DFT results

At the RPBE//rev-vdW-DF2 level, the reaction WO2I* → WOI* + O* on W(110) (remark: the saddle has no imaginary mode on a rigid slab) shows an activation barrier from the adsorbed reactant of 0.44 eV.
According to r2SCAN-D4//ωB97X-D3(BJ), the gas-phase dissociative ionization e⁻ + GaCl2(OPh) → GaCl(OPh)⁺ (rearranged) + Cl + 2 e⁻ (remark: not checked against measurements) has a thermochemical threshold energy at 0 K of 11.52 eV.
At the DFT-r2SCAN level, an O atom (bonded to 1 In, 1 Ga and 1 Zn; 3.21 Å from the defect) at an O vacancy holding one H (charge +1; as H on metal; the missing O was bonded to 2 Ga and 1 Zn; nearest metals Ga at 1.8 Å, Zn at 2.0 Å, Ga at 2.8 Å, Zn at 3.2 Å and In at 3.3 Å) in amorphous InGaZnO4 (remark: such values missed their lab check; a learned potential made the glass) shows a quadrupole coupling C_Q of ¹⁷O of 3.81 MHz and a field-gradient asymmetry η of 0.51.
At the DFT-r2SCAN level, Ti on the Al site at the (112)[1-10] symmetric tilt grain boundary in θ-CuAl2 (solute coverage of one atom per 0.83 nm²) (remark: not checked against measurements; the fracture surfaces are metastable) shows a Rice-Wang change in the work of separation per solute atom (negative if embrittling) (solute at its most stable site on either fracture surface) of 0.30 eV, a change in the work of separation per area (solute at its most stable site on either fracture surface) of 0.06 J/m² and a free-surface segregation energy from a substitutional site in bulk CuAl2 (negative if bound) (solute at its most stable site on either fracture surface) of -0.14 eV.